Q: What does r2SCAN+rVV10 give for a C atom (in C13H17HfO; bonded to 3 H and C; C-C 1.49 Å) of reacted Hf(MeCp)2Me(OMe) (split into C13H17HfO (on Ru) and CH3 (on Ru)) on adsorbate-free Ru (0001) facet (adsorbed at an areal density of 0.63/nm²) (remark: other products may be lower)?
A: The minimum C–H bond length is 1.09 Å, the distance from C to its farthest bonded H neighbor is 1.10 Å and the height relative to the topmost heavy atom of the surface before adsorption is 3.4 Å.

Task: estimate the PBEsol result for layered hexagonal GaN doped with 16.7 cat% Sc, held flat (epitaxial constraint: wurtzite-phase (0001), biaxial strain +2%, single quasirandom configuration, Ga40Sc8N48) (remark: not checked against measurements).
Answer: energy above the wurtzite film 325.6 meV per formula unit

Task: estimate the B2GP-PLYP-D3(BJ)//ωB97X-D3(BJ) result for OsOCl3⁺ formation from gas-phase OsOCl4 (e⁻ + OsOCl4 → OsOCl3⁺ + Cl + 2e⁻) (remark: not checked against measurements).
Answer: thermochemical onset at 0 K 11.61 eV

Q: What does DD-PBE0 give for interstitial chlorine in amorphous gallium zinc oxide (Ga:Zn = 5:1) (at a site where it rests at charge -1 as a chloride ion, with Cl bonded to Zn at 2.26 Å, Ga at 2.49 Å, Zn at 2.76 Å, Fermi level at the conduction band minimum, against ½Cl2) (remark: a learned potential made the glass; not checked against measurements; one site in one model)?
A: The formation energy of the defect in the -1 charge state is -1.77 eV.

Task: estimate the r2SCAN-D4/SMD//B3LYP-D4 with no outer waters result for the aqueous conversion of [Bi(NH3)2(H2O)6]³⁺ (dodecahedral, singlet) to [Bi(NH3)2(H2O)5]³⁺ (pentagonal bipyramidal, singlet) (balanced by liquid water) (remark: not checked against measurements).
Answer: standard Gibbs energy change (ΔG°, 25 °C) 0.4 kJ mol⁻¹

Q: What does r2SCAN with HSE06 band edges give for a Ca substitutional in cubic diamond (carbon)?
A: The highest stable charge q is 2 e and the q_min (lowest stable charge state) is -2 e.

Q: What does ωB97M-V//ωB97X-D3(BJ) give for the dissociative (e,2e) reaction of gas-phase ZrF(NH2) leading to neutral Zr(NH2) and the F⁺ ion (remark: not checked against measurements; a ground state's spin is unsure)?
A: The thermochemical onset at 0 K is 24.02 eV.

Q: What does ωB97M-V//ωB97X-D3(BJ) give for the gas-phase dissociation MeNHNH2 → NHMe + NH2 (parent molecule: methylhydrazine) (remark: not checked against measurements)?
A: The bond dissociation energy (BDE) at 0 K is 2.71 eV.

Q: What does r2SCAN with semicore states give for a Ga atom (bonded to 4 O at 1.80 to 1.92 Å) in amorphous indium gallium zinc oxide with an atomic ratio of In:Ga:Zn = 5:1:6 (defect-free, melt-quenched sample 4) (remark: such values missed their lab check; a learned potential made the glass)?
A: The ⁷¹Ga NMR quadrupolar coupling parameter C_Q is 24.2 MHz.

Task: estimate the scalar-relativistic ωB97M-V result for an isolated pair of neutral P atoms (lowest electronic state found, relative to the separate atoms) (remark: not checked against measurements).
Answer: interatomic potential at 1.5 Å -0.083 eV, interatomic potential at 1.6 Å -2.902 eV and interatomic potential at 1.8 Å -5.076 eV

Task: estimate the ωB97M-V//r2SCAN+rVV10 result for the ligand transfer F* + SiCl2(CH3)2 → Cl* + SiFCl(CH3)2, which hands Cl to a top Al atom (originally bonded to 2 O and 2 F) on fluorinated α-Al2O3 (0001) surface with an F coverage of 10.2 nm⁻² (simulation cell with a 1.37 nm² cross-section parallel to the surface) (remark: r2SCAN+rVV10 missed its lab check on barriers; the starting site has a lower form).
Answer: activation energy Ea, referenced to the adsorbed state 0.53 eV, TS energy relative to separated reactants -0.18 eV, reverse activation barrier relative to the adsorbed products 0.61 eV and overall barrier including desorption (largest rise from any state to a later one) 0.53 eV

Task: estimate the RPBE ΔSCF on r2SCAN+rVV10 geometries result for a C atom (bonded to 3 C) of gaseous isobutene (gas phase, single molecule).
Answer: C 1s photoelectron peak position on a vacuum-referenced binding-energy scale calibrated with one experimental line 290.65 eV and C 1s binding energy shift relative to C bonded to 4 H in gas-phase CH4 -0.19 eV

Task: estimate the r2SCAN-D4//ωB97X-D3(BJ) result for the reactant adduct in the vapor-phase protolysis step NbCl5 + HCOOH → Nb(HCOO)Cl4 + HCl (spin multiplicity 1) (remark: not checked against measurements).
Answer: enthalpy change from the free reactants at 298 K -76.7 kJ mol⁻¹

Task: estimate the PBEsol result for perovskite SrTiO3 with 3 Ba for Sr in 4 formula units (lowest arrangement found, (111) film at +2% biaxial strain, space group Pm, pseudocubic axes a ≤ b ≤ c, single domain at 0 K and fixed strain) (remark: the same calculation in r2SCAN+rVV10 missed its lab check; for one orientation of the dopants; the cell is polar, so this may be a frozen ferroelectric's response; omits the quantum motion that keeps real SrTiO3 non-polar).
Answer: lowest principal static dielectric constant 28.5, median eigenvalue of the static permittivity tensor εs 49.5 and largest principal zero-frequency dielectric constant 64.5

Task: estimate the r2SCAN+rVV10 result for one NH3 molecule in amorphous Si46N32C26H28 (SiCN:H, [H] = 21 at.%) (single-cell bottleneck in a ring containing 11 silicon, 5 carbon and 6 nitrogen atoms, center-to-nearest-atom distance 1.79 Å in the pristine glass, closest approach 1.85 Å between H and N) (remark: the glass is a bond-switching model; for the intact gas, which may also react with the glass).
Answer: diffusion jump length λ 6.0 Å, largest shift in position of a glass atom from before to after the hop 1.2 Å, single-hop migration barrier from the shallower site (coarser settings) 1.66 eV and energy barrier for that single jump from its lower-energy side at coarser settings 2.04 eV

Task: estimate the r2SCAN result for an In atom (bonded to 5 O; 3.65 Å from the defect) at an O vacancy holding one H (charge +1; as H on metal; the missing O was bonded to 4 In; nearest metals In at 2.0 Å, In at 2.2 Å, In at 2.8 Å, In at 3.0 Å and In at 3.6 Å) in amorphous In-Zn-O with In:Zn = 5:1 (remark: not checked against measurements; a learned potential made the glass; without the cell's charged background, about 0.2 eV higher per unit of positive charge; with the core hole its sign may differ).
Answer: initial-state In 1s core-level shift (CLS) from the mean In binding energy in the defect-free film 0.30 eV and initial-state contribution to the In 1s binding energy shift, referenced to the same atom with no defect present -0.07 eV

Task: estimate the r2SCAN+rVV10 result for a short-circuited W(110)/ZrO2(100)/W(110) capacitor with a tetragonal (P42/nmc) film (8 cation planes thick, clamped to the polar phase's lattice, pseudocubic indices, fourfold axis in the plane along the polar phase's long axis, bcc W strained to fit the film, abrupt single-domain model) (remark: not checked against measurements).
Answer: zero-field OOP polarization of the mid-film geometry (ref. cubic fluorite) 3.1 μC/cm², D-field in the middle of the film 3.3 μC/cm² and out-of-plane strain at the film centre with respect to bulk constrained to the same in-plane lattice 0.1 %

Task: estimate the PBEsol on r2SCAN+rVV10 geometries result for the 8-formula-unit CaTiO3 perovskite supercell with 5 Sn substituted for Ti (one SQS supercell relaxed to zero stress, P1 symmetry, pseudocubic a ≤ b ≤ c) (remark: not checked against measurements).
Answer: average a-axis dynamical effective charge of tin 4.32 e, bb component of the Born effective charge tensor averaged over Sn sites 4.71 e, ⟨Z*cc⟩ of Sn 4.36 e, average a-axis dynamical effective charge of oxygen -2.46 e, bb component of the Born effective charge tensor averaged over O sites -2.49 e and ⟨Z*cc⟩ of O -2.47 e

Q: What does ωB97M-V//ωB97X-D3(BJ) give for the gas-phase abstraction reaction of AlH(CH3)2 with OH to give AlH(CH2)(CH3) and H2O?
A: The heat of reaction ΔH at 298 K is -79.2 kJ mol⁻¹, the molar Gibbs energy change on reaction at 100 °C and a pressure of 1 bar is -80.3 kJ mol⁻¹, the molar Gibbs energy change on reaction at 200 °C and a pressure of 1 bar is -81.1 kJ mol⁻¹, the molar Gibbs energy change on reaction at 300 °C and a pressure of 1 bar is -81.9 kJ mol⁻¹ and the molar Gibbs energy change on reaction at 400 °C and a pressure of 1 bar is -82.8 kJ mol⁻¹.

Q: What does LAK on r2SCAN geometries give for an O atom (bonded to 1 In, 1 Ga and 1 Zn; 2.96 Å from the defect) at interstitial H (charge -1; as H on metal; nearest metals Zn at 1.6 Å, Zn at 1.7 Å, In at 3.3 Å, Zn at 3.4 Å and Zn at 3.4 Å) in low-density amorphous InGaZnO4 (5.24 g/cm³) (remark: such values missed their lab check; a learned potential made the glass; usually not the lowest form at this charge)?
A: The NQCC C_Q for ¹⁷O is 4.47 MHz.

Task: estimate the r2SCAN+rVV10 result for the band of the bend of GeH bonded to three Ge (8 modes per cell) at the reacting site after the step Ge-H* + Hf(NEtMe)4 → Ge-Hf(NEtMe)3* + HNEtMe on Ge(100)-(2×1), with one H on each dimer atom (1.3 nm² cell) (remark: the product may have lower forms).
Answer: intensity-weighted centroid of the harmonic frequencies 561 cm^-1 and harmonic frequency of the deuterated isotopologue (D replacing H) 400 cm^-1

Task: estimate the transition-state theory on r2SCAN+rVV10 result for the reaction [C4H9O3P]H* + RuCp2 → [C4H9O3P]Ru(C5H5)* + CpH (RuCp2 = bis(cyclopentadienyl)ruthenium) at a full inhibitor layer of butylphosphonic acid (bound by BuPO3H2 + OH* → PC4H10O3* + H2O; 3.4 per nm²), less one molecule per cell, on amorphous SiO2 surface with an OH density of 4.1 nm⁻² (10 Pa gas pressure, 1.45 nm² cell) (remark: not checked against measurements; one patch of a glass that a learned potential made; the slab has a lower form; with estimated vibrations).
Answer: common logarithm of k_des in s⁻¹ for the volatile product at 250 °C 2.5 and log10 of the probability of reaction per gas-surface collision at 250 °C -17.0

Q: What does r2SCAN ΔSCF on r2SCAN+rVV10 geometries give for a C atom (in C4H12N, which has no bond to the surface; bonded to 3 H and C) of reacted BuNH2 (turned into C4H12N (with H from the slab, with no bond to the surface)) on O/TiN(111) (1 ML in bulk-continuation N sites, 1/3 of the O present as OH) (adsorbed at an areal density of 1.08/nm²) (remark: not checked against measurements; an idealized termination; other products may be lower; the hole is probably overscreened in this small cell; a charge-transfer final state, so the main line may lie higher)?
A: The core-level C 1s binding-energy shift (relative to C bonded to 3 H and C in gaseous BuNH2, after adding the adsorbate-free surface's work function) is -0.75 eV and the final-state (screening) part of the C 1s shift (relative to C bonded to 3 H and C in gaseous BuNH2, after adding the adsorbate-free surface's work function) is -1.48 eV.

Q: What does DLPNO-CCSD(T)/CBS//B3LYP-D4 plus ωB97M-V/SMD solvation with no outer waters and a literature proton hydration energy give for the loss of H⁺ and 2 H2O from [Cu(H2O)4]⁺ in water to give [Cu(OH)(H2O)] (remark: the same calculation in ωB97M-V/SMD missed its lab check; the method's mean absolute error on like measurements is 4.4 log units)?
A: The pKa (25 °C) is 2.7.

Q: What does harmonic transition-state theory on RPBE//rev-vdW-DF2 give for the reaction Al(N(CH3)2)2(EtCp)* → Al(N(CH3)2)2* + (EtCp)* on Al/Ni-terminated NiAl(110) (remark: an earlier saddle may be higher)?
A: The log10(k1/s⁻¹), forward step, T = 200 °C is 7.2, the log10(k1/s⁻¹), forward step, T = 300 °C is 8.4, the log10(k1/s⁻¹), forward step, T = 400 °C is 9.3, the lg(k_rev/s⁻¹) at 300 °C, site-normalised, unit coverages is 7.4 and the log10 of the reactive sticking probability at 300 °C is -10.6.

Task: estimate the binary-encounter-Bethe (BEB) theory on Hartree-Fock orbitals with an ωB97M-V threshold result for gaseous TiCl4(NMe3) (name: tetrachloro(trimethylamine)titanium) (remark: not checked against measurements; Hartree-Fock's electronic state may differ from DFT's).
Answer: Maxwell-averaged electron ionisation rate coefficient ⟨σv⟩ at Te = 2 eV 3.8e-16 m³/s, Maxwell-averaged electron ionisation rate coefficient ⟨σv⟩ at Te = 3 eV 3.8e-15 m³/s, Maxwell-averaged electron ionisation rate coefficient ⟨σv⟩ at Te = 5 eV 2.8e-14 m³/s and Maxwell-averaged electron ionisation rate coefficient ⟨σv⟩ at Te = 10 eV 1.6e-13 m³/s

Task: estimate the PBE0-D3(BJ)//ωB97X-D3(BJ) result for the gas-phase dissociative electron attachment e⁻ + HfCl2(NMe2) → HfCl(NMe2)⁻ + Cl (remark: not checked against measurements).
Answer: thermochemical onset at 0 K 4.70 eV

Q: What does B2GP-PLYP-D3(BJ)//ωB97X-D3(BJ) give for the gas-phase dissociation Mg(OH)(OtBu) → Mg(OtBu) + OH (remark: not checked against measurements)?
A: The bond dissociation energy (BDE) at 0 K is 4.59 eV.

Q: What does r2SCAN+rVV10 give for the reaction Si-H + NH3 → Si-NH2 + H2 of one molecule with one Si-H bond in amorphous hydrogenated silicon nitride (SiN:H) with 20 atomic percent hydrogen (simulation cell Si44N62H26) (at one 1.48 Å bond picked as typical, with the attacked Si bonded to H at 1.48, N at 1.73, N at 1.74 and N at 1.81 Å, and the leaving H to 1 Si, with the molecule beside it, before it reacts) (remark: the glass is a bond-switching model)?
A: The interatomic distance from the attacked Si center to the leaving-group H is 1.48 Å, the Si–N distance (attacked atom to the molecule's N) is 3.49 Å, the distance d(N–H) between the molecule's N and the H being transferred is 1.03 Å and the r(H···H) between the transferring and leaving atoms is 2.75 Å.

Task: estimate the r2SCAN+rVV10 result for ZrO2 in the tetragonal P42/nmc structure with Gd replacing 6.25% of the cations, charge-balanced by vacancies on 1.56% of the O sites (lattice-matched to the polar phase's (111) plane under +1% biaxial strain, own minimum-energy orientation, cation disorder from a single Zr30Gd2O63 SQS).
Answer: V/N_cation 34.25 Å³ and mean biaxial stress (tension positive) 2.6 GPa

Q: What does RPBE on rescaled r2SCAN geometries give for a freestanding 0.75-nm-thick (110)-oriented thin film of cubic CoSi2 (cobalt disilicide) (Fm-3m) (thickness: 4 atomic layers, top-side adsorbate: ordered H at 5 atoms/nm², temperature: 300 K, transport direction: [001]) (remark: not checked against measurements)?
A: The Sharvin conductance per unit width is 4.80 G₀/nm, the ballistic Landauer conductance per cross-sectional area G/A is 0.489 ×10¹⁵ S/m², the ballistic conductance per area normalized to the bulk value is 0.621, the conductivity ratio σ/σ_bulk assuming equal, constant relaxation times is 0.242 and the ballistic conductance normalised by that of the bare film for the same transport direction is 0.753.

Q: What does r2SCAN give for an In atom (bonded to 6 O; 2.77 Å from the defect) at interstitial H (charge -1; as a hydroxyl; nearest metals Ga at 2.5 Å, Zn at 2.7 Å, In at 2.8 Å, Ga at 3.4 Å and Zn at 3.6 Å) in amorphous indium gallium zinc oxide with an atomic ratio of In:Ga:Zn = 1:1:4 (remark: such values missed their lab check, which had only other elements; a learned potential made the glass; metals trap two of the electrons, and in HSE06 such forms are almost never as stable as charge +1; includes a lasting rearrangement of the glass)?
A: The ¹¹⁵In quadrupolar coupling constant C_Q is -209 MHz and the EFG asymmetry parameter η is 0.48.